DFT-r2SCAN run on tetragonal yttrium nickel phosphide Y2Ni3P4 in P-4m2, No. 115 finished: 4d-projected electron count per Y site in the occupied bands = 2.3, 3d-projected electron count per Ni site in the occupied bands = 8.9, normalized first moment of the occupied Ni 3d projected density of states about E_F = -2.55 eV, 3p-projected electron count per P site in the occupied bands = 3.7, normalized first moment of the occupied P 3p projected density of states about E_F = -4.74 eV
DFT-r2SCAN run on tetragonal Ba3Lu2O5F2 in I4/mmm, No. 139 finished: 5p-projected electron count per Ba site in the occupied bands = 5.9, barycentre of the filled part of the Ba 5p band referenced to the valence band edge E_v = -11.57 eV, 5d-projected electron count per Lu site in the occupied bands = 1.3, barycentre of the filled part of the Lu 5d band referenced to the valence band edge E_v = -2.44 eV, 4f-projected electron count per Lu site in the occupied bands = 14, barycentre of the filled part of the Lu 4f band referenced to the valence band edge E_v = -1.43 eV
DFT-r2SCAN run on trigonal hafnium silicide Hf10Si7 in P-31m, No. 162 finished: 5d-projected electron count per Hf site in the occupied bands = 3.2, normalized first moment of the occupied Hf 5d projected density of states about E_F = -2.19 eV, 3p-projected electron count per Si site in the occupied bands = 3.0, normalized first moment of the occupied Si 3p projected density of states about E_F = -2.98 eV
r²SCAN+rVV10 run on rhombohedral Ba2AgO2Br in R-3m, No. 166 finished: 4d-projected electron count per Ag site in the occupied bands = 9.6, barycentre of the filled part of the Ag 4d band referenced to the valence band edge E_v = -2.81 eV, 5p-projected electron count per Ba site in the occupied bands = 5.9, barycentre of the filled part of the Ba 5p band referenced to the valence band edge E_v = -11.03 eV, 2p-projected electron count per O site in the occupied bands = 5.3, barycentre of the filled part of the O 2p band referenced to the valence band edge E_v = -1.46 eV
DFT-r2SCAN run on monoclinic calcium manganese cobalt arsenide CaMnCoAs2 in Cm, No. 8 finished: 3d-projected electron count per Mn site in the occupied bands = 5.6, normalized first moment of the occupied Mn 3d projected density of states about E_F = -3.21 eV, 3d-projected electron count per Co site in the occupied bands = 7.7, normalized first moment of the occupied Co 3d projected density of states about E_F = -2.71 eV, 4s-projected electron count per As site in the occupied bands = 1.7, normalized first moment of the occupied As 4s projected density of states about E_F = -11.44 eV
r²SCAN+rVV10 run on Na6Sn2Se7 in C2/c finished: 5s-projected electron count per Sn site in the occupied bands = 1.2, barycentre of the filled part of the Sn 5s band referenced to the valence band edge E_v = -7.64 eV, 5p-projected electron count per Sn site in the occupied bands = 2.1, 4p-projected electron count per Se site in the occupied bands = 4.9, barycentre of the filled part of the Se 4p band referenced to the valence band edge E_v = -1.38 eV
r²SCAN+rVV10 run on orthorhombic strontium palladium antimonide Sr2PdSb3 in Pmm2, No. 25 finished: 4d-projected electron count per Pd site in the occupied bands = 9.5, normalized first moment of the occupied Pd 4d projected density of states about E_F = -2.92 eV, 5s-projected electron count per Sb site in the occupied bands = 1.8, normalized first moment of the occupied Sb 5s projected density of states about E_F = -9.23 eV, 5p-projected electron count per Sb site in the occupied bands = 3.9, normalized first moment of the occupied Sb 5p projected density of states about E_F = -2.63 eV
r²SCAN+rVV10 run on trigonal Zr(HPO3)2 in P-3, No. 147 finished: 2p-projected electron count per O site in the occupied bands = 5.0, barycentre of the filled part of the O 2p band referenced to the valence band edge E_v = -2.61 eV
DFT-r2SCAN run on rhombohedral potassium copper fluoride KCuF6 in R-3m, No. 166 finished: 3p-projected electron count per K site in the occupied bands = 6.0, barycentre of the filled part of the K 3p band referenced to the valence band edge E_v = -8.92 eV, 3d-projected electron count per Cu site in the occupied bands = 8.4, barycentre of the filled part of the Cu 3d band referenced to the valence band edge E_v = -4.99 eV, 2p-projected electron count per F site in the occupied bands = 5.5, barycentre of the filled part of the F 2p band referenced to the valence band edge E_v = -1.51 eV
r²SCAN+rVV10 run on monoclinic C4H16Cl4N2O2Pd in P2_1/c, No. 14 finished: 2p-projected electron count per C site in the occupied bands = 2.9, barycentre of the filled part of the C 2p band referenced to the valence band edge E_v = -5.66 eV, 2p-projected electron count per O site in the occupied bands = 5.0, barycentre of the filled part of the O 2p band referenced to the valence band edge E_v = -4.38 eV, 3p-projected electron count per Cl site in the occupied bands = 5.5, barycentre of the filled part of the Cl 3p band referenced to the valence band edge E_v = -2.10 eV
DFT-r2SCAN run on CaIrGaAl in C2/m finished: 5d-projected electron count per Ir site in the occupied bands = 8.3, normalized first moment of the occupied Ir 5d projected density of states about E_F = -2.78 eV, 4s-projected electron count per Ga site in the occupied bands = 1.3, normalized first moment of the occupied Ga 4s projected density of states about E_F = -6.50 eV, 4p-projected electron count per Ga site in the occupied bands = 2.4, normalized first moment of the occupied Ga 4p projected density of states about E_F = -3.00 eV
DFT-r2SCAN run on tetragonal Sc5BSe4 in I4/m, No. 87 finished: 3d-projected electron count per Sc site in the occupied bands = 1.8, normalized first moment of the occupied Sc 3d projected density of states about E_F = -3.10 eV, 2p-projected electron count per B site in the occupied bands = 2.8, normalized first moment of the occupied B 2p projected density of states about E_F = -1.67 eV, 4p-projected electron count per Se site in the occupied bands = 4.8, normalized first moment of the occupied Se 4p projected density of states about E_F = -4.84 eV
r²SCAN+rVV10 run on triclinic C24H36N2NiO8 in P1, No. 1 finished: 2p-projected electron count per N site in the occupied bands = 3.3, barycentre of the filled part of the N 2p band referenced to the valence band edge E_v = -5.18 eV, 1s-projected electron count per H site in the occupied bands = 0.6, barycentre of the filled part of the H 1s band referenced to the valence band edge E_v = -5.87 eV, 3d-projected electron count per Ni site in the occupied bands = 8.3, barycentre of the filled part of the Ni 3d band referenced to the valence band edge E_v = -1.62 eV
DFT-r2SCAN run on orthorhombic strontium lanthanum copper sulfide SrLaCuS3 in Cmcm, No. 63 finished: 5d-projected electron count per La site in the occupied bands = 1.9, 4f-projected electron count per La site in the occupied bands = 0.2, barycentre of the filled part of the La 4f band referenced to the valence band edge E_v = -1.49 eV, 3d-projected electron count per Cu site in the occupied bands = 9.7, barycentre of the filled part of the Cu 3d band referenced to the valence band edge E_v = -1.59 eV, 3p-projected electron count per S site in the occupied bands = 5.0
DFT-r2SCAN run on rhombohedral ordered Hf0.5Ti0.5N in R-3m, No. 166 finished: 5d-projected electron count per Hf site in the occupied bands = 2.3, normalized first moment of the occupied Hf 5d projected density of states about E_F = -5.06 eV, 3d-projected electron count per Ti site in the occupied bands = 2.5, normalized first moment of the occupied Ti 3d projected density of states about E_F = -3.60 eV, 2p-projected electron count per N site in the occupied bands = 4.2, normalized first moment of the occupied N 2p projected density of states about E_F = -5.65 eV
r²SCAN+rVV10 run on PaHBr6 in P-1 finished: 6d-projected electron count per Pa site in the occupied bands = 2.6, 5f-projected electron count per Pa site in the occupied bands = 1.6, barycentre of the filled part of the Pa 5f band referenced to the valence band edge E_v = -0.97 eV, 1s-projected electron count per H site in the occupied bands = 0.6, barycentre of the filled part of the H 1s band referenced to the valence band edge E_v = -5.35 eV, 4p-projected electron count per Br site in the occupied bands = 5.1